Simulation summary

* Mo3CrN4 (P-6m2), (11-20) surface, 4.2 Å film: DFT-PBE (remark: doubtful) electron work function 4.1 eV